According to r²SCAN+rVV10, a neutral O-site vacancy (site 3 of 3) in Li<sub>2</sub>MnTeO<sub>6</sub> [C2] (periodic cell with 30 atoms) has a theoretical widest DOS gap near the Fermi level E<sub>F</sub> of 1.214 eV and a theoretical HOMO-LUMO gap of 1.214 eV.

At the DFT-HSE06 level, a Ca-for-Na substitution in NaGeP [R3m] (1 in every 16 substituted) shows a theoretical widest DOS gap near the Fermi level E<sub>F</sub> of 1.101 eV and a theoretical HOMO-LUMO gap of 0.000 eV.

At the HISS level, SrO<sub>2</sub> [Cmcm] shows a theoretical widest DOS gap near the Fermi level E<sub>F</sub> of 5.396 eV and a theoretical HOMO-LUMO gap of 5.396 eV.

At the PBEsol+SOC level, β-BeO shows a theoretical widest DOS gap near the Fermi level E<sub>F</sub> of 7.082 eV and a theoretical HOMO-LUMO gap of 7.082 eV. Measurements on BeO (adamantine) find a band gap of 10.5 eV (300 K).

According to DFT-r2SCAN, a neutral native I interstitial in SrHOI [P6<sub>3</sub>mc] (periodic cell with 32 atoms) has a theoretical widest DOS gap near the Fermi level E<sub>F</sub> of 3.384 eV and a theoretical HOMO-LUMO gap of 0.651 eV.

At the DFT-HSE06 level, cristobalite SiO<sub>2</sub> [P4<sub>1</sub>2<sub>1</sub>2] shows a theoretical widest DOS gap near the Fermi level E<sub>F</sub> of 7.534 eV and a theoretical HOMO-LUMO gap of 7.534 eV. Experimentally, SiO2 (phase not stated) has a band gap of 9.0 eV (indirect).

According to HISS, a Ca-for-Mg substitution in MgNbOsGa [F-43m] (1 in every 8 substituted) has a theoretical widest DOS gap near the Fermi level E<sub>F</sub> of 1.166 eV and a theoretical HOMO-LUMO gap of 1.166 eV.

According to DFT-HSE06, a Zn-for-Cu substitution in CuHgF<sub>5</sub> [C2/m] (1 in every 4 substituted) (remark: doubtful: the run may have ended in a false, metastable or unconverged electronic or spin state) has a theoretical widest DOS gap near the Fermi level E<sub>F</sub> of 1.774 eV, a theoretical HOMO-LUMO gap of 0.000 eV, a cell spin magnetic moment of 1 Bohr magnetons and a maximum atom-resolved spin moment of 1.169 Bohr magnetons.

At the evGW0@r²SCAN level, Ba<sub>2</sub>HgPSb [P-1] shows a theoretical widest DOS gap near the Fermi level E<sub>F</sub> of 0.748 eV and a theoretical HOMO-LUMO gap of 0.748 eV.

According to DFT-HSE06, a neutral Li-site vacancy (next to 3 Sb) in ordered Li<sub>3</sub>As<sub>0.5</sub>Sb<sub>0.5</sub> [P-6m2] (periodic cell with 24 atoms) has a theoretical widest DOS gap near the Fermi level E<sub>F</sub> of 0.503 eV and a theoretical HOMO-LUMO gap of 0.000 eV.

According to DD-r²SCANH, Ta<sub>2</sub>O<sub>5</sub> [Pmmn] has a theoretical widest DOS gap near the Fermi level E<sub>F</sub> of 4.607 eV and a theoretical HOMO-LUMO gap of 4.607 eV. When Ta2O5 (phase not stated) is measured, the band gap is 4.2 eV (300 K).

At the r²SCAN+D3(BJ)-ATM level, a neutral F vacancy (7-fold site) in Ba4CaF10 [I4/m] (30-atom cell) shows a theoretical widest DOS gap near the Fermi level E<sub>F</sub> of 5.809 eV and a theoretical HOMO-LUMO gap of 0.705 eV.

At the PBEsol+D3(BJ) level, a neutral native Al interstitial in Ga<sub>4</sub>Al<sub>2</sub>PAs<sub>5</sub> [P1] (periodic cell with 24 atoms) shows a theoretical widest DOS gap near the Fermi level E<sub>F</sub> of 0.288 eV and a theoretical HOMO-LUMO gap of 0.000 eV.

At the r²SCAN+D3(BJ) level, a Mg-for-Ag substitution in AgInP<sub>2</sub>Se<sub>6</sub> [P-31c] (1 in every 4 substituted) (remark: doubtful) shows a theoretical widest DOS gap near the Fermi level E<sub>F</sub> of 0.680 eV.

At the B3PW91 level, Ga substituting for As in Ca3AsP2 [P-62m] (1 in 6) shows a theoretical widest DOS gap near the Fermi level E<sub>F</sub> of 0.934 eV, a theoretical HOMO-LUMO gap of 0.934 eV, a cell spin magnetic moment of 2 Bohr magnetons and a maximum atom-resolved spin moment of 0.330 Bohr magnetons.

At the AK13 level, a Cl-for-Te substitution (site 3 of 6) in MgCd<sub>2</sub>Zn<sub>3</sub>Te<sub>6</sub> [Pm] (1 in every 12 substituted) shows a theoretical widest DOS gap near the Fermi level E<sub>F</sub> of 1.782 eV and a theoretical HOMO-LUMO gap of 0.000 eV.